DFT results

CaHfNi$_{2}$ [#123], (110) surface, thickness t = 9.1 Å by r²SCAN -> mean distance to the nearest neighbour 2.620 Å, distance between the film's outermost nuclei 7.641 Å, shortest distance between two atoms 2.484 Å
geikielite (MgTiO3) [R-3], Ga substituting for Mg, 1 in 8 by r²SCAN -> substitution energy 3.59 eV